Task: estimate the DFT (r2SCAN) result for monoclinic La4Y2O9 in C2/m (-0.75% biaxial strain parallel to (001)).
Answer: mean electron mass 1.25 m_e

Q: What does SevenNet-l3i5 (machine-learned potential) give for TaVCo6 in P-6m2 (at 12 GPa)?
A: The volume is 11.0 Å³/atom.

Q: What does PBEsol+D3 give for triclinic In4SeS3 in P1 (+1.5% biaxial strain parallel to (001))?
A: The hole mass (harmonic mean over directions) is 0.367 m_e.

Q: What does DFT (LDA) give for trigonal CoNiIn in P3m1 (+3% biaxial strain parallel to (0001))?
A: The net moment is 0.38 μB/atom.

Q: What does DFT (r2SCAN) give for trigonal Sn3Ge5 in P3m1 (under uniaxial strain of +2.25% in the [11-20] direction, other dimensions fixed)?
A: The density of states within about 0.2 eV of the Fermi level is 0.113 states/eV per atom.

Q: What does DFT (PBE) give for luzonite-type In3GaAs4 in P-43m (-1.5% biaxial strain parallel to (001))?
A: The energy relative to the unstrained cell is 2.994 meV/atom and the mean in-plane stress, positive in tension is -1.167 GPa.

Experimentally, GaN (wurtzite, P63mc) has an electronic permittivity of 5.35 (high-frequency) and a refractive index of 2.3 (infrared).
Task: estimate the DFT (PBEsol) result for hexagonal gallium mononitride in P63/mmc.
Answer: mean electronic relative permittivity 9.421 and long-wavelength refractive index (mean over directions) 3.069

Task: estimate the HSEsol result for cubic MgZnAl4O8 in F-43m (+3.6% biaxial strain parallel to (001)).
Answer: calculated band gap 5.87 eV